harmonic transition-state theory on RPBE//rev-vdW-DF2 run on surface reaction RuO(chd)(ads) → RuO(ads) + chd(ads) on Ru(0001), chd: 1,3-cyclohexadiene (remark: an adsorbate's ring lies on the surface, and has nearly left its metal; the barrier may be too low, as DFT didn't follow the whole path) finished: log10 of the forward rate constant in s⁻¹ (200 °C) = 2.3, log10 of the forward rate constant in s⁻¹ (300 °C) = 4.2, log10 of the forward rate constant in s⁻¹ (400 °C) = 5.5
r²SCAN+rVV10 run on rearranged form of fluorinated α-Al2O3(1-102), with terminal F and bridging F, after adsorbing 4.9 HF per nm², 1.22 nm² cell (remark: a rebuilt layer, which a real surface needn't reach) finished: mean Bader charge before the modification (lifted surface O bonded to 2 H of the added atoms) = -1.71 e, mean Bader charge after the modification (lifted surface O bonded to 2 H of the added atoms) = -1.31 e, mean length of the intact back bonds to Al before the modification (lifted surface O bonded to 2 H of the added atoms) = 1.798 Å, mean length of the intact back bonds to Al after the modification (lifted surface O bonded to 2 H of the added atoms) = 1.899 Å
PBEsol on HSE06 geometries run on cubic carbon [Fd-3m], Al–vacancy pair (Al_C–V_C), charge -2, spin 1/2, about C2h symmetry (remark: not a gapped ground state in this method) finished: net spin on all the Al atoms = 0.04 electrons, net spin on all the C atoms = 0.96 electrons
LAK on r²SCAN geometries run on amorphous multicomponent oxide with In, Ga and Zn cations in a mole ratio of 2:1:2, O atom (bonded to 1 In and 3 Zn at 1.96 to 2.19 Å), defect-free, quenched sample 5 (remark: such values missed their lab check; a learned potential made the glass) finished: quadrupole coupling C_Q of ¹⁷O = -2.93 MHz
r²SCAN run on HZO [Pc], La–Ta complex (La_Zr–Ta_Hf), an ordered alloy, in its lowest form at each charge (remark: not checked against measurements) finished: lowest principal value of the elastic dipole (positive if it expands the crystal) (charge 0) = 11.0 eV, middle principal value of the elastic dipole (positive if it expands the crystal) (charge 0) = 12.1 eV, highest principal value of the elastic dipole (positive if it expands the crystal) (charge 0) = 18.8 eV
rev-vdW-DF2 run on bare Rh(111), band of the rock of CH3 bonded to Si (mixed with the antisymmetric Si-C stretch of CH3 bonded to Si; the lower in wavenumber of 2 such; 3 modes per cell) at the reacting site after the step SiMe3(NMe2) → SiMe3* + NMe2*, 1.0 nm² cell (remark: such values missed their lab check in r2SCAN+rVV10; the product may have lower forms) finished: harmonic wavenumber (intensity-weighted mean) = 682 cm-1
HSE06 (partly with r²SCAN force constants) + T-matrix and Boltzmann transport run on cubic boron nitride [F-43m], substitutional La impurity at the B site (La_B), charge +2, no free-carrier scattering, 1e20 defects/cm³, 300 K, relaxation-time approximation (remark: the same calculation in r2SCAN missed its lab check on dopants that give free carriers; the defect's scattering is probably a little low; from a small supercell, whose images affect the defect strongly) finished: phonon frequency (below which 50% of the heat is carried) = 12 THz, phonon mean free path (below which 50% of the heat is carried) = 84 nm
ωB97X-D3(BJ) run on transition state (TS) of Si(OCH3)3(CH2CH2CH3)(g) + cyclo[NHSiH2NHSiH2](g) → Si(OCH3)2(CH2CH2CH3)(NHSiH2NHSiH2OCH3)(g), singlet path, step 1 of 2; second reactant: a molecular model of a silazane ring of two Si; surface modeled: silicon nitride finished: Si-O distance (bond that the reaction forms) = 2.07 Å, Si-O Mayer bond order (bond that the reaction forms) = 0.37